| Formula | Symmetry | System | Method | Remark | Total spin magnetic moment of the cell [μB] | Maximum local spin moment [μB] |
|---|---|---|---|---|---|---|
| monoclinic In5GaN6 | P2, monoclinic | indium-site zinc (Zn_In) (site 2 of 3), 1 out of 10 | vdW-DF | doubtful | 0.000 | 0.000 |